{"formula": "rhombohedral nickel metasilicate (NiSiO3)", "sg": "R-3", "xc": "hybrid DFT (HSE06)", "lattice constant a [Å]": 4.702, "lattice constant c [Å]": 13.62, "density [g/cm³]": 5.149, "mean distance to the nearest neighbour [Å]": 1.808, "shortest distance from Si to its first shell of neighbours [Å]": 1.759, "longest distance from Si to its first shell of neighbours [Å]": 1.815}
{"formula": "Cs3OI", "sg": "Pm-3m", "xc": "hybrid DFT (HSE06)", "volume [Å³/atom]": 40.9}
{"formula": "Pb4SSe2Te", "sg": "Cmmm", "xc": "MN12-SX", "theoretical band gap [eV]": 1.04}
{"formula": "trigonal TaPt2S3Se3", "sg": "P3m1", "case": "-0.8% uniaxial strain along [1-100]", "xc": "rMS-RPBEl", "density of states within about 0.2 eV of the Fermi level [states/eV per atom]": 0.233}